With r2SCAN meta-GGA, we obtain for CoY4Se3 (P2/c) a bulk modulus of 69 GPa.

Calculations on the InOBr/PtSeS vdW heterojunction with r2SCAN+rVV10 with HSE06 band edges (remark: this method failed a lab check: barrier for holes) yield a hole barrier from the lower sheet into the upper of 1.21 eV.

With r2SCAN+rVV10, we obtain for Fm-3m Al(111) on P63/mmc InSe(0001), fit 2 (remark: this method failed a lab check: work of separation) a work of separation of 0.361 J/m².

Calculations on a film of Pt2Si3(0001) [P6_3/mmc] on CaMg2As2(0001) [P-3m1], fit 2 with r2SCAN+rVV10 with HSE06 band edges (remark: this method failed a lab check: a barrier's change between two metals on one substrate) yield an electron barrier of 0.380 eV and a hole barrier of 1.46 eV.

With HSE06 with spin–orbit coupling, we obtain for an In0.5Al0.5As0.5625P0.4375/InAlAs (In fraction 0.5) heterostructure grown on In0.5Al0.5As0.5625P0.4375(001) an electron barrier from the first layer into the second of -0.178 eV, a hole barrier from the first layer into the second of -0.243 eV, a calculated first layer's gap of 1.90 eV and a calculated second layer's gap of 1.48 eV.

With r2SCAN+rVV10, we obtain for RbHgF3(110) [Pm-3m] with a CdCN2(01-12) [R-3m] overlayer a work of separation of 0.841 J/m², a shortest distance across of 2.09 Å and an interface dipole of -0.242 eV.

With r2SCAN+rVV10 with HSE06 band edges, we obtain for a NiAl(110) coating on LaScO3(001) an electron barrier of 2.14 eV.

Calculations on Ccce AuSn4(010) on Fm-3m ScN(100) with r2SCAN+rVV10 (remark: this method failed a lab check: work of separation) yield a work of separation of 0.927 J/m².

Calculations on TiSe(10-10) [P6_3/mmc] with an Ag(111) [Fm-3m] overlayer with r2SCAN+rVV10 yield a work of separation of 1.02 J/m², a shortest distance across of 2.64 Å and a contact potential of 0.661 eV.

With r2SCAN+rVV10 with HSE06 band edges, we obtain for the ScAlN2(010) [Pmc2_1] [wurtzite (10-10)]/SiO2(10-11) [P3_221] interface, fit 4 a valence offset (film less substrate) of 2.85 eV and a conduction offset (film less substrate) of -0.801 eV.

Calculations on a film of MnGa(110) [P4/mmm] on Li3N(10-10) [P6/mmm] with r2SCAN+rVV10 with HSE06 band edges (remark: this method failed a lab check: a barrier's change between two metals on one substrate) yield an electron barrier of 0.144 eV and a hole barrier of 1.86 eV.

Calculations on GeTe(11-20) [R3m] with a CdF2(110) [Fm-3m] overlayer with r2SCAN+rVV10 yield a work of separation of 0.625 J/m², a shortest distance across of 1.87 Å and an interface dipole of -0.689 eV.